DFT results

Formula & Symmetry & Case & Functional & Remark & Result \\
\hline
orthorhombic Mg3CrN4 & Pmn2_1, no. 31 & C on the N site (CN) (site 2 of 3), 1 in 16 & HSE06 & - & theoretical widest band gap in the vicinity of the Fermi level 1.210 eV; theoretical HOMO-LUMO gap 1.210 eV; net magnetic moment of the simulation cell (spin only) 1 μ_B; max. atomic spin moment ms 0.387 μ_B \\
tetragonal MoPtNi2 & I4/mmm, no. 139 & - & r²SCAN+rVV10 & - & density of states N(E) averaged over approximately EF ± 0.4 eV 0.800 states/eV per atom \\
tetragonal Sc2Zn2Sn(100) slab & P4/mbm, no. 127 & 6.8 Å film & GGA-PBEsol & - & theoretical energy band gap 0.00 eV \\
orthorhombic ZrGeSeTe3 & Cmc2_1, no. 36 & sheet, 2 layers & r²SCAN+D3(BJ)-ATM & - & ionization potential 4.95 eV \\
hexagonal La2LuScO6 & P-6m2, no. 187 & - & HSE06 & - & theoretical minimum direct energy gap 5.013 eV \\
triclinic TlMo2O2Cl7 & P-1, no. 2 & neutral O vacancy (VO) (site 1 of 2), 24-atom cell & GGA-PBEsol & - & average outward displacement of the defect's nearest neighbors 0.574 Å; max. displacement of host atoms 0.574 Å \\
tetragonal BaPt2Zn4 & P4_2/mnm, no. 136 & - & r²SCAN+D3(BJ) & - & ΔEf -0.57 eV per atom \\
orthorhombic MnAl6 & - & Re on the Mn site (ReMn), 1 in 4 & PBEsol+DMFT & - & largest local d moment surviving at long times in the paramagnet 0.241 μ_B; highest instantaneous on-site magnetic moment of the d electrons 1.892 μ_B \\
trigonal SrAgCu2Sb2(10-10) slab & P-3m1, no. 164 & 3.8 Å film & HSE06 & doubtful: it includes the strain energy of another functional's geometry & γ_surf 0.74 J/m2 \\
hexagonal YPt2Sn(10-10) slab & P6_3/mmc, no. 194 & 11.7 Å film & HSE06 & - & electron work function 3.77 eV \\
monoclinic Hg5SeTe4(010) slab & Cm, no. 8 & 6.8 Å film & PBEsol+D3 & doubtful: it includes the strain energy of another functional's geometry & γ_surf 0.38 J/m2 \\
orthorhombic Sn2HfZrS6 & Pmc2_1, no. 26 & - & GGA-PBEsol & - & ΔEf -1.17 eV per atom \\
Hg3S2Se & P3m1 & (11-20) surface, 6.3 Å film & WC & - & ionization potential 5.33 eV \\
Co2AuSn4 & R-3m & - & GGA-PBEsol & - & density of states N(E) averaged over approximately EF ± 0.2 eV 0.508 states/eV per atom; Hill-averaged shear modulus GH 48.82 GPa; Hill-averaged Young's modulus 128.3 GPa; c11 168.4 GPa; c12 91.41 GPa; c13 79.52 GPa \\
NiAu2Sn4 & C2/m & (110) surface, 7.7 Å film & LDA & - & density of states N(E) averaged over approximately EF ± 0.2 eV 0.488 states/eV per atom \\
rhombohedral Al4NP3(11-20) slab & R3m, no. 160 & 7.4 Å film & HISS & - & ionization potential 6.46 eV \\
tetragonal ZnAg11Nb4S16 & I-42m, no. 121 & - & BEEF-vdW & - & max. atomic spin moment ms 0.302 μ_B \\
Sr3As2 & P-3m1 & (0001) surface, 6.7 Å film & PET-OMat-S (machine-learned potential) & - & γ_surf 0.34 J/m2 \\
In4GaAl2As7 & Cm & neutral As vacancy (site 4 of 7), 42-atom cell & r²SCAN+D3(BJ)-ATM & - & theoretical HOMO-LUMO gap 0.000 eV \\
monoclinic NbV2Cr & C2/m, no. 12 & - & PET-OMat-S (machine-learned potential) & - & Hill-averaged shear modulus GH 33.09 GPa; Hill-averaged Young's modulus 93.68 GPa; mixing energy relative to V3Cr and Nb3Cr in the Immm structure 31.23 meV/atom; isotropic Poisson ratio (VRH) 0.415; speed of sound (longitudinal, polycrystalline) 5.642 km/s; isotropic aggregate VS 2.145 km/s \\
PtPd3As & C2/m & - & HSE06 & doubtful: it includes the strain energy of another functional's geometry & ΔEf -0.43 eV per atom \\
ScTiN & Pnma & - & GGA-PBEsol & - & lowest optical phonon frequency at Γ (imaginary shown as negative) 18.49 cm^-1 \\
Sc3AsTe3 & P21/m & neutral As vacancy, 28-atom cell, from the pure elements & GGA-PBEsol & - & ΔEf 3.59 eV \\
trigonal W2STe3 & P-3m1, no. 164 & - & rVV10 & - & bulk modulus B0 44 GPa \\